Crystal; Symmetry; Case; Method; Remark; Formation enthalpy [eV]
In₂NiTe₄; I-4; neutral Ni on the In site (site 1 of 2), supercell size: 35 atoms, reference: pure elements; AM05; doubtful: it includes the strain energy of another functional's geometry; 0.87
As₃Be₄Rb; P4/mmm; neutral Be on the As site (8-fold site), supercell size: 64 atoms, reference: pure elements; DFT-LDA; doubtful: it includes the strain energy of another functional's geometry; 2.22
AlInZnZr; Pmmm; neutral In vacancy, supercell size: 32 atoms, reference: pure elements; BEEF-vdW; doubtful: it includes the strain energy of another functional's geometry; 1.06
AuRh₂Sc₅; Fmmm; neutral Au self-interstitial, supercell size: 32 atoms, reference: pure elements; HSE; doubtful: it includes the strain energy of another functional's geometry; 0.48
Hf3PtSe8; C2/m; neutral Hf vacancy (site 1 of 2), 36-atom cell, from the pure elements; HSE06+D3(BJ); doubtful: it includes the strain energy of another functional's geometry; 7.45
S₈Ta₂VW; P3m1; neutral S vacancy (site 1 of 8), supercell size: 36 atoms, reference: pure elements; r²SCAN+D3(BJ); doubtful: it includes the strain energy of another functional's geometry; 3.13
C₂Ge₆Si₅Sn₃; P1; neutral H in an interstitial position, supercell size: 32 atoms, reference: pure elements; DFT-LDA; doubtful: it includes the strain energy of another functional's geometry; -1.27
La2Ir4CuAs3; P-4m2; neutral As-on-Ir antisite (site 2 of 3), 40-atom cell, from the pure elements; HSE; doubtful: it includes the strain energy of another functional's geometry; 1.84
Y2NiAl8; P4/mmm; neutral Y vacancy, 33-atom cell, from the pure elements; r²SCAN+rVV10; doubtful: it includes the strain energy of another functional's geometry; 2.79
Mg₃SnZn₈; P3m1; neutral Zn vacancy (site 2 of 4), supercell size: 36 atoms, reference: pure elements; HSE; doubtful: it includes the strain energy of another functional's geometry; 0.19
Al₅GaInP₇; R3m; neutral Al vacancy (site 4 of 5), supercell size: 42 atoms, reference: pure elements; BEEF-vdW; doubtful: it includes the strain energy of another functional's geometry; 4.94
Mg6CrNiO8; P4/mmm; neutral O vacancy (next to 1 Cr, 4 Mg and 1 Ni), 32-atom cell, from the pure elements; GGA-PBEsol; -; 5.33
Al₂InN₄Y; I-4; neutral O in an interstitial position, supercell size: 40 atoms, reference: pure elements; GGA-PBEsol; -; -0.35
Hf₂Mn₉Sc; C2/m; neutral Mn on the Hf site, supercell size: 36 atoms, reference: pure elements; GGA-PBEsol; doubtful: it relaxed to a cell whose proportions differ from the given one's by over 8%; 1.17
As₂Te₅; C2/m; neutral As on the Te site (2-fold site), supercell of 35 atoms, under tellurium-rich conditions; r²SCAN+D3(BJ); doubtful: it includes the strain energy of another functional's geometry; 0.41
TiRu3O8; P2/m; neutral O vacancy (site 4 of 4), 48-atom cell, from the pure elements; HSE; doubtful: it includes the strain energy of another functional's geometry; 4.32